Calculated properties

- tetragonal Y2Sc2Ge2N in I4/mmm, point defect C(i)⁰, 35 atoms per supercell: WC electronic density of states near the Fermi level (within about 0.4 eV) 0.498 states/eV per atom
- tetragonal Sc3AgIn2 in P4/mmm, point defect V(Ag)⁰, 24 atoms per supercell: DFT (PBEsol) electronic density of states near the Fermi level (within about 0.4 eV) 0.892 states/eV per atom
- trigonal Hf5NbAl2C4 in P3m1, point defect V(Al)⁰ (next to 6 Al, 3 Hf and 3 Nb), 36 atoms per supercell: DFT (PBEsol) electronic density of states near the Fermi level (within about 0.4 eV) 0.359 states/eV per atom
- ScRhAu2 in P4/mmm, neutral Sc vacancy, 32-atom cell: r2SCAN meta-GGA electronic density of states near the Fermi level (within about 0.4 eV) 0.347 states/eV per atom
- monoclinic Mg2Sc3Ag3 in C2/m: HSE06 hybrid DFT electronic density of states near the Fermi level (within about 0.4 eV) 0.546 states/eV per atom
- tetragonal LaPdMnGe2 in I-4m2, point defect V(Pd)⁰, 25 atoms per supercell: DFT (PBEsol) electronic density of states near the Fermi level (within about 0.4 eV) 0.613 states/eV per atom, spin polarisation of the electronic states near the Fermi level 0.06 %, total spin moment per cell 17.84 μB, max. atomic spin moment m_s 3.451 μB
- orthorhombic Mo3ReS4Se4 in Pmm2, point defect V(Se)⁰ (next to 3 Mo), 24 atoms per supercell: HSE06+D3(BJ) electronic density of states near the Fermi level (within about 0.4 eV) 0.218 states/eV per atom
- tetragonal Sc2MnPt9 in P4/mmm, point defect N(i)⁰, 24 atoms per supercell: DFT (PBEsol) electronic density of states near the Fermi level (within about 0.4 eV) 0.624 states/eV per atom, spin polarisation of the electronic states near the Fermi level 17.97 %, total spin moment per cell 8.635 μB, max. atomic spin moment m_s 3.811 μB
- Zr2Ti3NbN6 in Pmm2, neutral N vacancy (site 6 of 6), 48-atom cell: HSE03 electronic density of states near the Fermi level (within about 0.4 eV) 0.357 states/eV per atom
- half-Heusler MgNiSb in F-43m, point defect Cd(Mg), dopant: Cd, 25%: LDA+SOC electronic density of states near the Fermi level (within about 0.4 eV) 0.498 states/eV per atom
- MnNi3Te2Se2 in Cmm2: DFT (PBEsol) electronic density of states near the Fermi level (within about 0.4 eV) 0.671 states/eV per atom
- tetragonal KBa3Nb4O12 in P4/mmm, point defect Cl(O) (site 3 of 3), substituted fraction x = 1/24: WC electronic density of states near the Fermi level (within about 0.4 eV) 0.247 states/eV per atom
- CaHf3N4 in P63/mmc, neutral N interstitial, 48-atom cell: r2SCAN+SOC electronic density of states near the Fermi level (within about 0.4 eV) 0.206 states/eV per atom
- rhombohedral Ag4Al3 in R3: DFT (PBEsol) electronic density of states near the Fermi level (within about 0.4 eV) 0.304 states/eV per atom
- RuRh2 in P-3m1, neutral Ru vacancy, 27-atom cell: MS2 electronic density of states near the Fermi level (within about 0.4 eV) 1.109 states/eV per atom
- Ti5Mo3C2N2 in C2, neutral Mo vacancy (next to 1 C and 2 N), 36-atom cell: DFT (PBEsol) electronic density of states near the Fermi level (within about 0.4 eV) 0.621 states/eV per atom
- TiTa2NbC4 in P4mm, Zr substituting for Ta (site 1 of 2), 1 in 8: AM05 electronic density of states near the Fermi level (within about 0.4 eV) 0.314 states/eV per atom
- L11 AuCu, point defect Cd(Au), substituted fraction x = 1/16: DFT (PBEsol) electronic density of states near the Fermi level (within about 0.4 eV) 0.313 states/eV per atom
- CoB in Cmcm: HSEsol electronic density of states near the Fermi level (within about 0.4 eV) 0.189 states/eV per atom
- Si7C3Ge4 in Cm: r2SCAN+SOC electronic density of states near the Fermi level (within about 0.4 eV) 0.073 states/eV per atom
- orthorhombic Sr2IrPt3Al4 in C222, point defect Ag(Pt) (4-fold site), substituted fraction x = 1/9: r2SCAN meta-GGA electronic density of states near the Fermi level (within about 0.4 eV) 0.467 states/eV per atom
- monoclinic La3Rh2Pt7 in C2/m: r2SCAN+rVV10 electronic density of states near the Fermi level (within about 0.4 eV) 0.685 states/eV per atom
- 1T-vanadium disulfide in P-3m1: rVV10 electronic density of states near the Fermi level (within about 0.4 eV) 0.629 states/eV per atom, spin polarisation of the electronic states near the Fermi level 10.03 %, max. atomic spin moment m_s 0.565 μB
- tetragonal ZrIr2Cu in P4/mmm, point defect C(i)⁰, 32 atoms per supercell: r2SCAN meta-GGA electronic density of states near the Fermi level (within about 0.4 eV) 0.431 states/eV per atom